Calculated properties

With optB86b-vdW, we obtain for neutral Pd on the Pt site in MgZrPtPd (F-43m) (32-atom supercell, referenced to the pure elements) (remark: doubtful: it includes the strain energy of another functional's geometry) a defect formation enthalpy ΔHf of 0.66 eV. With DFT-r2SCAN, we obtain for neutral Ge on the Zn site (5-fold site) in Sr2PtZn3Ge4 (P-4m2) (30-atom supercell, referenced to the pure elements) a defect formation enthalpy ΔHf of 0.48 eV. With DFT-PBEsol, we obtain for a neutral missing Zn atom (next to 1 S, 1 Se and 2 Te) in Zn6S3Se2Te (Cm) (36-atom supercell, referenced to the pure elements) a defect formation enthalpy ΔHf of 2.02 eV. With SevenNet-0 (machine-learned potential), we obtain for a neutral missing O atom in MgCu6O8 (Fm-3m) (30-atom supercell, referenced to the pure elements) a defect formation enthalpy ΔHf of 1.66 eV. Calculations on a neutral Al-on-Mo antisite (site 1 of 2) in Mo5RuAl2 (P-4m2) (32-atom cell, from the pure elements) with PET-MAD-S 1.6 (machine-learned potential) yield a defect formation enthalpy ΔHf of -0.21 eV. With DFT-PBEsol, we obtain for a neutral Zn-on-Ag antisite in BaAgZn2 (R3m) (32-atom cell, from the pure elements) a defect formation enthalpy ΔHf of 0.04 eV. With DFT (LDA), we obtain for a neutral missing W atom in ordered W0.5Mo0.5Al (P4mm) (32-atom supercell, referenced to the pure elements) (remark: doubtful: it includes the strain energy of another functional's geometry) a defect formation enthalpy ΔHf of 2.81 eV. Calculations on a neutral La vacancy in BaLaPd2As2 (P-3m1) (24-atom cell, from the pure elements) with SevenNet-0 (machine-learned potential) yield a defect formation enthalpy ΔHf of 4.32 eV. Calculations on a neutral missing Se atom (site 3 of 4) in ordered W0.5Mo0.5Se2 (R3m) (24-atom supercell, referenced to the pure elements) with DFT-r2SCAN (remark: doubtful: it includes the strain energy of another functional's geometry) yield a defect formation enthalpy ΔHf of 3.00 eV. With SevenNet-0 (machine-learned potential), we obtain for a neutral missing Hf atom (next to 2 S and 4 Se) in a sheet of Hf2TaSSe5 (27-atom supercell, referenced to the pure elements) a defect formation enthalpy ΔHf of 4.47 eV. Calculations on a neutral Zr-on-Pt antisite (5-fold site) in ZrPt2Si2 (P4/nmm) (40-atom cell, from the pure elements) with DFT-PBEsol yield a defect formation enthalpy ΔHf of 3.23 eV. With MACE-MPA-0 (machine-learned potential), we obtain for a neutral H interstitial defect in La4Pt (I4/m) (25-atom supercell, referenced to the pure elements) a defect formation enthalpy ΔHf of -0.88 eV.